Computed values

tetragonal AlPO4 (I-4, No. 82), under -1% of biaxial strain in the (001) plane
functional: DFT (r2SCAN)
computed largest Eg near the Fermi energy: 6.462 eV
computed energy gap between occupied and unoccupied states: 6.462 eV
expt.: unstrained AlPO4 (phase not stated): optical gap 8.1 eV

monoclinic SiO2 (C2, No. 5), gallium substitutional on silicon (site 1 of 3), 1 in 8
functional: hybrid DFT (HSE06)
computed largest Eg near the Fermi energy: 5.998 eV
computed energy gap between occupied and unoccupied states: 0.686 eV
total spin magnetic moment of the cell: 1 μB
max. atomic spin moment ms: 0.332 μB
expt.: undoped SiO2 (phase not stated): band gap 9.0 eV (300 K)

Sn2GeSiO8 (P2/m), neutral Si-on-Ge antisite, 48-atom cell
functional: DFT-PBEsol
computed largest Eg near the Fermi energy: 1.439 eV
computed energy gap between occupied and unoccupied states: 1.439 eV

orthorhombic SiGe (Pmm2, No. 25)
functional: DFT-PBE
computed largest Eg near the Fermi energy: 0.372 eV
computed energy gap between occupied and unoccupied states: 0.372 eV
expt.: Si0.5Ge0.5 (alloy, amorphous): optical gap 1.43 eV (film, hydrogenated a-Si,Ge:H, about 50 at.% Ge, magnetron sputtered, Tauc plot)